Calculated properties

formula; case; theory; remark; portion of the band attributable to the stated motion [%]
a-SiO2 (4.1 OH/nm²); "band of the bend of OH bonded to Si (mixed with the Si-O stretch of OH bonded to Si; motion of the slab's own bonds; the highest in wavenumber of 3 such; one mode per cell) at the reacting site before the step O-H* + O-MoOCl3* → (O)2MoOCl2* + HCl (earlier: MoOCl4 binds at O-H and loses Cl as HCl), simulation cell of 1.5 nm²"; r2SCAN+rVV10; one small patch, and a learned potential made the glass; 46